amorphous SiO₂ surface with 4.1 OH nm⁻², etch step (*O)3SiF + HF(g) + H2O(g) → (*O)2SiF2 + *OH + H2O(g) (HF breaking the Si-O back bond, with H2O as the proton's relay), one Si at the site coordinated before the step to F at 1.58 Å and O at 1.60, 1.61 and 1.63 Å, 1.45 nm² simulation cell by rev-vdW-DF2//r²SCAN+rVV10 (remark: not checked against measurements; one patch of a glass that a learned potential made; one site of one small amorphous model; the reference surface relaxed to a lower form; the surface is metastable, as it has a lower form) → joint adsorption energy of both molecules prior to reaction, with negative values for bound states -1.13 eV, reaction energy ΔE = E(separated products) − E(separated reactants) -1.30 eV, reaction energy from the separated reactants to the adsorbed products, before desorption -1.96 eV, ΔE_des of the gaseous product 0.66 eV
H-terminated Si(111) with one H per top-layer Si atom, etch step (*Si)3SiH + HF(g) + H2O(g) → (*Si)2SiHF + *SiH + H2O(g) (HF breaking the Si-Si back bond, with H2O as the proton's relay), periodic surface cell, 1.15 nm² in area by rev-vdW-DF2//r²SCAN+rVV10 (remark: not checked against measurements) → joint adsorption energy of both molecules prior to reaction, with negative values for bound states -0.62 eV, reaction energy ΔE = E(separated products) − E(separated reactants) -0.24 eV, reaction energy from the separated reactants to the adsorbed products, before desorption -0.43 eV, ΔE_des of the gaseous product 0.19 eV